BaSmCuO2(BO3) (P4bm) by r2SCAN+U → formation energy per atom -2.8 eV per atom
tetragonal HfPd9Bi2 (P4/mmm, no. 123) by r²SCAN → theoretical SOC-corrected band gap 0.00 eV
MgPt2O6 (P-31m) by r²SCAN → ρλ figure of merit along the worst transport axis 65.5 ×10⁻¹⁶ Ω m², degree of spin polarization of the current -100 %
tetragonal Al2SiSe (I-42d, no. 122) by r²SCAN → hole effective mass in the ab plane 0.52 mₑ, effective hole mass along the crystallographic c axis 0.80 mₑ
orthorhombic Pd2PtP (Pnma, no. 62) by r²SCAN → palladium 4d occupation number per atom 9.2, Pd 4d-band center vs. E_F (occupied states) -3.46 eV, platinum 5d occupation number per atom 8.9, Pt 5d-band center vs. E_F (occupied states) -3.62 eV, phosphorus 3p occupation number per atom 3.4, P 3p-band center vs. E_F (occupied states) -6.22 eV
rhombohedral CsTlGa2Cl8 (R-3, no. 148) by r2SCAN+rVV10 → gallium electric field gradient (V_zz) -0.46 ×10²¹ V/m², asymmetry parameter η of the Ga EFG tensor 0.00, magnitude of the Ga quadrupole coupling constant 1.92 MHz, highest pure quadrupole resonance frequency of gallium 0.960 MHz
rhombohedral FrSbO3 (R-3, no. 148) by r2SCAN+rVV10 → average volume of francium atoms by Bader partitioning 43.5 Å^3, average volume of antimony atoms by Bader partitioning 9.4 Å^3, average volume of oxygen atoms by Bader partitioning 16.5 Å^3
tetragonal Ca2PdPt3Al4 (P-4m2, no. 115) by r²SCAN → calcium electric field gradient (V_zz) 1.12 ×10²¹ V/m², asymmetry parameter η of the Ca EFG tensor 0.32, magnitude of the Ca quadrupole coupling constant 1.11 MHz, highest pure quadrupole resonance frequency of calcium 0.234 MHz, palladium electric field gradient (V_zz) 9.94 ×10²¹ V/m², asymmetry parameter η of the Pd EFG tensor 0.00
LaSb3Te6 (P21/m) by r2SCAN+rVV10 → formation energy per atom -0.5 eV per atom
orthorhombic IO2F (iodyl fluoride) (P212121, no. 19) by r2SCAN+rVV10 → iodine electric field gradient (V_zz) -65.2 ×10²¹ V/m², asymmetry parameter η of the I EFG tensor 0.63, magnitude of the I quadrupole coupling constant 1085 MHz, highest pure quadrupole resonance frequency of iodine 305 MHz, fluorine electric field gradient (V_zz) 16.6 ×10²¹ V/m², asymmetry parameter η of the F EFG tensor 0.04
monoclinic Ba7PdAg4 (Cm, no. 8) by r²SCAN → ρλ figure of merit along the worst transport axis 49.3 ×10⁻¹⁶ Ω m²
tetragonal ordered Ni3Ga0.5Al0.5 (P4/mmm, no. 123) by r²SCAN → DOS(E_F) 0.51 per eV per atom